HSE06 on r2SCAN geometries run on InGaZnO₄ (amorphous, low density, 4.75 g/cm³), Ga atom (bonded to 4 O; 3.32 Å from the defect) at an O vacancy (charge +2; the missing O was bonded to 3 In; nearest metals In at 2.2 Å, In at 2.3 Å, In at 2.6 Å, Ga at 3.3 Å and Zn at 3.7 Å) (remark: such values missed their lab check; a learned potential made the glass; includes a lasting rearrangement of the glass) finished: C_Q (e²qQ/h) of ⁷¹Ga = -10.4 MHz